First-principles data

At the PBEsol on HSE06 geometries level, a Be substitutional on Ga in wurtzite GaN [P63mc] (charge state 0, total spin 1/2, approximate point group C3v) shows a net spin on all the Be atoms of 0.00 electrons, a net spin on all the Ga atoms of 0.00 electrons and a net spin on all the N atoms of 0.99 electrons. According to HSE06 on r2SCAN geometries, an O atom (bonded to 1 In and 3 Zn; 2.76 Å from the defect) at interstitial H (charge -1; as H on metal; nearest metals In at 1.8 Å, Zn at 2.5 Å, Zn at 2.6 Å, Zn at 2.7 Å and Zn at 3.2 Å) in amorphous indium zinc oxide with an atomic In:Zn ratio of 1:3 (remark: such values missed their lab check; a learned potential made the glass; usually not the lowest form at this charge) has a quadrupole coupling C_Q of ¹⁷O of 1.46 MHz. According to HSE06, C on Si's site with added H near the interface of nitrided SiO2 on 4H-SiC(11-20) (6.8 Å into the 4H-SiC from interface 1) (remark: one site in one model; the passivant doesn't stay bonded at the defect; not checked against measurements) has a binding energy (positive if bound) relative to interstitial H 6.8 Å into the 4H-SiC (Fermi level at the VBM of 4H-SiC) of 1.35 eV and a binding energy (positive if bound) relative to interstitial H 6.8 Å into the 4H-SiC (Fermi level at mid-gap of 4H-SiC) of 1.42 eV. At the r2SCAN+rVV10 level, the band of the antisymmetric Si-C stretch of CH3 bonded to Si (mixed with the rock of CH3 bonded to Si; 2 modes per cell) at the reacting site after the step O-H* + SiMe3(NMe2) → O-SiMe3* + HNMe2 on amorphous InGaZnO4 with 6.9 OH per nm² (1.2 nm² cell) (remark: such values missed their lab check in r2SCAN+rVV10; one small patch, and a learned potential made the glass; the product may have lower forms) shows a harmonic wavenumber (intensity-weighted mean) of 680 cm-1 and a harmonic wavenumber with D in place of H of 549 cm-1.